First-principles data

A Zn atom (neighbours O at 1.89, 1.96 and 2.11 Å; H at 1.59 Å; nearest metal Ga at 2.92 Å; 1.59 Å from the defect) at interstitial H (charge -1; as H on metal; nearest metals Zn at 1.6 Å, In at 1.9 Å, Zn at 2.6 Å, Ga at 3.0 Å and In at 3.3 Å) in amorphous-phase InGaZnO<sub>4</sub> was studied in LAK ΔSCF on r2SCAN geometries (remark: not checked against measurements; a learned potential made the glass; usually not the lowest form at this charge; without the cell's charged background, about 0.2 eV higher per unit of positive charge), where its core-level Zn 2p binding-energy shift (relative to its element's mean in the defect-free film) equals -0.05 eV.
Within r2SCAN ΔSCF, a Zn atom (with a share of the trapped electrons; neighbours O at 1.92, 1.99 and 2.13 Å; nearest metal Zn at 2.39 Å; 1.83 Å from the defect) at an O vacancy holding one H (charge -1; as H on metal; the missing O was bonded to 1 In and 3 Zn; nearest metals Zn at 1.5 Å, Zn at 1.7 Å, Zn at 1.8 Å, Zn at 2.6 Å and Zn at 2.9 Å) in amorphous InZnO_x (In/Zn = 1/3) (remark: not checked against measurements; a learned potential made the glass; metals trap two of the electrons, and in HSE06 such forms are almost never as stable as charge +1; without the cell's charged background, about 0.2 eV higher per unit of positive charge) is found to have a core-level Zn 2p binding-energy shift (relative to its element's mean in the defect-free film) of 0.30 eV.